Computed values

r2SCAN+rVV10 on r2SCAN geometries gives (100) cleavage through a layer of substitutional Zn on Mo sites in Mo (Im-3m) (2.52 Zn per nm² or 1 per 4 primitive cells of the plane, neutral cell, cut between atomic planes 1.58 Å apart) (remark: not checked against measurements; r2SCAN probably overstates the clean faces' magnetism) a W_sep(with Zn) − W_sep(pure) per Zn atom for rigid cleavage of -2.26 eV, a rigid-block cohesive strength estimated at the separation of maximum traction in r2SCAN of 40.9 GPa and a relative change in peak traction compared with the pure crystal, estimated at the r2SCAN peak opening of -8.3 %.